{"formula": "ReAlO₄", "sg": "P2/c, #13", "xc": "r2SCAN", "density [g/cm³]": 8.06, "cohesive energy [eV/atom]": 6.05}
{"formula": "CaScO₄B", "sg": "P2₁/m, #11", "xc": "r2SCAN", "density [g/cm³]": 3.29, "energy above competing phases [meV/atom]": 9, "cohesive energy [eV/atom]": 6.73}